DFT results

According to PET-OMat-S (machine-learned potential), the neutral As vacancy (3-fold site) in monoclinic Cd$_{2}$Ba$_{2}$As$_{3}$ (#12) (relative to the pure elements, supercell of 42 atoms) has a formation energy E$_{f}$ of 1.54 eV.
According to r2SCAN, a neutral Ta-on-Ti antisite in tetragonal TaTiSb (#139) (relative to the pure elements, supercell of 30 atoms) has a formation energy E$_{f}$ of 1.12 eV.
At the PBEsol level, the neutral Zr vacancy (site 1 of 2) in trigonal TaZr$_{2}$HfN$_{4}$ (#156) (relative to the pure elements, supercell of 32 atoms) shows a formation energy E$_{f}$ of 3.12 eV.
At the PET-OMat-S (machine-learned potential) level, a neutral Hg-on-Cd antisite (next to 1 Se and 3 Te) in trigonal ordered Cd$_{0.5}$Hg$_{0.5}$Se$_{0.75}$Te$_{0.25}$ (#156) (relative to the pure elements, supercell of 32 atoms) shows a formation energy E$_{f}$ of 0.69 eV.
At the r2SCAN level, a neutral Ti vacancy (next to 3 C and 3 N) in Hf2Ti2CN3 (R3m) (32-atom cell, from the pure elements) shows a formation energy E$_{f}$ of 5.35 eV.
At the AM05 level, a neutral Ti interstitial in MgHfTi2O7 (C2) (33-atom cell, from the pure elements) (remark: doubtful: it includes the strain energy of another functional's geometry) shows a formation energy E$_{f}$ of 2.05 eV.
According to PET-OMAD-S (machine-learned potential), the neutral Ca vacancy (site 2 of 2) in rhombohedral BiCa$_{2}$Sb (#160) (relative to the pure elements, supercell of 32 atoms) has a formation energy E$_{f}$ of 2.94 eV.
At the r2SCAN level, the neutral Ni vacancy (8-fold site) in monoclinic Ga$_{2}$Ni$_{4}$Y$_{2}$Sr (#12) (relative to the pure elements, supercell of 27 atoms) shows a formation energy E$_{f}$ of 0.86 eV.